We ran r²SCAN on Mg₅Ir₆Si (Immm) and found that its reflectance (450 nm) is 48 %, its reflectance (550 nm) is 50 %, its reflectance (633 nm) is 45 % and its reflectance (650 nm) is 46 %.
When Sr2Pt4InGa3 (P-4m2) is calculated with r²SCAN, the reflectance (450 nm) is 53 %, the reflectance (550 nm) is 62 %, the reflectance (633 nm) is 62 % and the reflectance (650 nm) is 63 %.